DFT-r2SCAN run on Al2Pt5O4 [P-3m1], (10-10) face finished: surface energy = 1.71 J/m²
Meep, on r2SCAN run on NiSiTe [Pbca] finished: wire-grid extinction ratio at 365 nm = 35.4 dB, wire-grid transmittance at 365 nm = 67 %
DFT-HSE06 run on Be2MgP2 [P-3m1] finished: calculated least direct gap = 3.51 eV
r2SCAN+U run on Rh2PtNiO6 [R3] finished: calculated band gap = 1.49 eV
r2SCAN+rVV10 run on TiSeS [P-3m1], (0001) face finished: ionization potential = 5.76 eV
AMSET without the carriers' screening of phonons (r2SCAN's bands fitted to HSE06's, with spin-orbit coupling) run on ZrBr2 (zirconium(II) bromide) [P6_3/mmc], temperature: 900, bands: hse06, carriers: holes, doping: 19 finished: mobility of holes at 900 K by AMSET = 125 cm²/(V s), mobility of holes at 900 K by AMSET along the second-best axis = 187 cm²/(V s), share of polar phonons in the pure crystal's scattering of holes at 900 K = 85 %, rate at which polar phonons scatter holes in the pure crystal at 900 K = 17.1 per ps, mobility with 10¹⁹ holes per cm³ at 900 K by AMSET = 61 cm²/(V s), conductivity with 10¹⁹ holes per cm³ at 900 K by AMSET = 97 S/cm
r2SCAN+U run on CoMn2O3 [P42/mmc] finished: energy of formation = -1.62 eV per atom
DFT-r2SCAN run on ScHfN2 [I41/amd] finished: resistivity at 300 K = 11.1 μΩ cm
DFT-r2SCAN run on Ti2Nb2In [I4/mmm] finished: energy of formation = -0.17 eV per atom
DFT-r2SCAN run on Si5P6H2 [I-43m] finished: volume = 19.8 Å³ per atom
the Boltzmann equation for a metal (r2SCAN, scaled by Ziman's formula, with PBEsol's spin-orbit correction) run on ε-SnCu3 [Pmmn] finished: phonon-limited resistivity at 77 K by Ziman's formula in r2SCAN, with any correction for spin-orbit coupling = 1.20 μΩ cm
r2SCAN+rVV10 run on Cu2CsBr3 [Cmcm], (010) face finished: surface energy = 0.19 J/m²